{"formula": "Ga (110) surface", "sg": "Cmce", "xc": "r2SCAN+rVV10", "surface energy [J/m²]": 0.92, "experimental value": "Ga (Cmce): mean surface energy 0.767 J/m² (283 to 293 K)"}
{"formula": "CoO8W2Y", "sg": "P1", "xc": "r2SCAN+U", "remark": "the magnetic order is undecided", "net moment [μB per atom]": 0.17}
{"formula": "C4HfTa5 (11-2) surface", "sg": "C2/m", "xc": "r²SCAN", "adsorption energy of F by r2SCAN [eV]": -2.637}
{"formula": "Bi6CaO20V4", "sg": "P-1", "xc": "r2SCAN+U", "net moment [μB per atom]": 0.00}
{"formula": "LiSe4Sn3", "sg": "I4/mmm", "xc": "RPBE", "remark": "on (100)", "double layer's capacitance in RPBE [μF/cm²]": 12.8, "potential of zero charge in RPBE [V]": -0.33}
{"formula": "CsK3Li12O16Si4", "sg": "I4/m", "xc": "r²SCAN", "volume [Å³ per atom]": 11.1}
{"formula": "HfSSe2", "sg": "P21/m", "case": "scheme: MBD-FI, parts: layers", "xc": "HSE06 without dispersion (on r2SCAN+rVV10's structures)", "exfoliation energy in HSE06 without a dispersion term [meV/Å²]": -1.5}
{"formula": "Nb3Ni (100) surface", "sg": "Pm-3n", "xc": "RPBE", "adsorption energy of CO by RPBE [eV]": -2.27}
{"formula": "GeV7", "sg": "Pm-3", "xc": "r²SCAN", "elongation of the equilibrium shape": 1, "flatness of the equilibrium shape": 1, "mean surface energy of the equilibrium shape [J/m²]": 2.74, "formation energy of a 5 nm particle [eV per atom]": 0.072, "sphericity of the equilibrium shape": 0.99}
{"formula": "Ba3SiS5", "sg": "Pnma", "xc": "r²SCAN", "electronic permittivity by r2SCAN": 4.79}
{"formula": "ordered Hf0.75Zr0.25C (100) surface", "sg": "Pm-3m", "case": "slab: large", "xc": "r²SCAN", "adsorption energy of O by r2SCAN [eV]": -0.169}
{"formula": "Mg2P4SiSn", "sg": "I-4", "xc": "HSE", "computed least direct gap [eV]": 2.33, "computed band gap with spin-orbit coupling [eV]": 2.32, "density [g/cm³]": 2.90, "energy above competing phases [meV/atom]": 5}
{"formula": "V2InN", "sg": "P63/mmc", "case": "neutral In vacancy, In-rich", "xc": "r²SCAN", "defect formation energy [eV]": 1.69}
{"formula": "GeScTe3", "sg": "R-3", "xc": "HSE", "computed least direct gap [eV]": 1.57, "computed band gap with spin-orbit coupling [eV]": 0.83}
{"formula": "BaLi2Si", "sg": "Pmmn", "xc": "r2SCAN+rVV10", "energy of formation [eV per atom]": -0.34}
{"formula": "Be2MgTe3", "sg": "Cc", "xc": "r2SCAN+rVV10", "density [g/cm³]": 4.56, "energy above competing phases [meV/atom]": 44, "cohesive energy [eV/atom]": 3.44}